DFT results

When monoclinic Sr$_2$PbB$_3$P$_3$O$_{15}$ in C2 is calculated with TM, the calculated band gap is 4.99 eV.

We ran DFT (PBEsol) on the (110) face of tetragonal VAgAl$_2$ in P4/mmm (3.9 Å thick layer) and found that its work function φ is 4.28 eV.

When hexagonal GaAl$_2$C in P6$_3$/mmc is calculated with r2SCAN+D3(BJ) (remark: doubtful), the near-Fermi-level density of states (DOS, window half-width ≈ 0.4 eV) is 0.215 states/eV per atom.

We ran optB86b-vdW on the (010) face of monoclinic InSb$_3$Se$_6$ in P2$_1$/m (8.2 Å thick layer) and found that its calculated direct band gap is 1.083 eV.

When the (001) face of orthorhombic Ti$_2$NbPt$_3$ in Imma (5.9 Å thick layer) is calculated with DFT (PBEsol), the work function φ is 4.53 eV.

We ran HSE06 hybrid DFT on the (110) face of orthorhombic ordered AgTe$_{0.5}$S$_{0.5}$ in Cmc2$_1$ (4.1 Å thick layer) and found that its E$_{vac}$ − E$_{CBM}$ is 3.36 eV.

When a (0001)-oriented slab of Au$_2$Ag$_3$ (approximately 12 Å thick, {111} in cubic notation, with palladium replacing the outermost silver) is calculated with TASK, the near-Fermi-level density of states (DOS, window half-width ≈ 0.2 eV) is 0.490 states/eV per atom.

We ran DFT-LDA on the (11$\bar{2}$0) face of rhombohedral ordered Sn$_{0.25}$Ge$_{0.75}$ in R3m (H-capped slab of thickness 8.3 Å) and found that its ionization potential (IP) is 4.50 eV.

We ran LDA (VWN) on a (111)-oriented slab of TiAl$_3$ (thickness ≈ 9 Å) and found that its near-Fermi-level density of states (DOS, window half-width ≈ 0.2 eV) is 0.431 states/eV per atom.

When the (11$\bar{2}$0) face of hexagonal SrMgGa$_4$ in P$\bar{6}$m2 (6.6 Å thick layer) is calculated with DFT (PBEsol), the work function φ is 3.47 eV.

When Va$_{\mathrm{Rh}}^{×}$ (next to 12 Rh) in hexagonal Rh$_3$Cu in P$\bar{6}$m2 (36-atom supercell, Cu-rich conditions) is calculated with r2SCAN meta-GGA, the defect formation enthalpy ΔH$_f$ is 1.53 eV.

When the (110) surface of Ca2LaY in P4mm (5.3 Å film) is calculated with r2SCAN meta-GGA, the work function φ is 2.75 eV.

When Ni$_{\mathrm{Cu}}$ in chalcopyrite CuAlSe$_2$ (Ni doping level: 25%) is calculated with HSE06 hybrid DFT, the cell parameter a is 5.667 Å, the c is 10.92 Å, the average nearest-neighbor distance at the 4-coordinate dopant site is 2.439 Å and the ΔV/V (per-atom volumes) is -0.038 %.

We ran r2SCAN-L on Va$_{\mathrm{Hf}}^{×}$ (site 4 of 4) in monoclinic Hf$_8$CN$_7$ in P2/m (32-atom supercell, referenced to the pure elements) (remark: doubtful: it includes the strain energy of another functional's geometry) and found that its defect formation enthalpy ΔH$_f$ is 4.27 eV.

When the (100) surface of UAsS in I4/mmm (5.7 Å film) is calculated with CHGNet 0.3.0 (machine-learned potential), the γ$_{surf}$ is 0.67 J m-2.

We ran HSE06 hybrid DFT on orthorhombic MnAlF$_5$ in Cmcm and found that its calculated largest E$_g$ near the Fermi energy is 5.794 eV, its calculated gap between the highest occupied and lowest unoccupied levels is 5.794 eV and its maximum atom-resolved spin moment is 4.405 μ_B. Measurements on MnAlF5 (phase not stated) find an ordered moment of 4.05 μB (for Mn, 1.2 K).

We ran BEEF-vdW on Hf$_{\mathrm{La}}$ (next to 2 S, 1 Sn and 3 Te) in triclinic ordered La$_3$SnTe$_{1.5}$S$_{0.5}$ in P$\bar{1}$ (1 out of 18) and found that its near-Fermi-level density of states (DOS, window half-width ≈ 0.4 eV) is 0.519 states/eV per atom.

We ran r2SCAN meta-GGA on Pb$_{\mathrm{In}}$ in hexagonal Mg$_3$In in P6$_3$/mmc (1 out of 12) and found that its cell parameter a is 6.290 Å, its c is 5.206 Å, its average nearest-neighbor distance at the 12-coordinate dopant site is 3.192 Å and its ΔV/V (per-atom volumes) is 0.507 %.

We ran r2SCAN meta-GGA on Si substituting for In in Fe7InN2 in Fm-3m (1 in 4) (remark: doubtful) and found that its total spin magnetic moment of the cell is 69.44 μ_B.

We ran r2SCAN meta-GGA on the (110) surface of HgZn2S3 in P21 (7.6 Å film) and found that its calculated band gap is 2.20 eV.

When rhombohedral Rh$_3$InGaS$_2$ in R$\bar{3}$m is calculated with MS2, the calculated band gap is 0.00 eV.

When C$_{\mathrm{i}}^{×}$ in orthorhombic La$_3$ZnO in Imma (30-atom supercell, referenced to the pure elements) is calculated with TM (remark: doubtful: it includes the strain energy of another functional's geometry), the defect formation enthalpy ΔH$_f$ is 0.13 eV.

We ran r2SCAN meta-GGA on Pt$_{\mathrm{Ni}}$ (next to 2 Cr, 2 Fe and 8 Ni) in tetragonal CrFeNi$_6$ in P4/mmm (1 out of 24) and found that its cell parameter a is 3.548 Å, its c is 7.095 Å, its average nearest-neighbor distance at the 12-coordinate dopant site is 2.556 Å and its ΔV/V (per-atom volumes) is 1.684 %.

When cubic Pd$_4$Mg$_3$Al in Im$\bar{3}$m is calculated with HSE06 hybrid DFT, the near-Fermi-level density of states (DOS, window half-width ≈ 0.4 eV) is 0.300 states/eV per atom.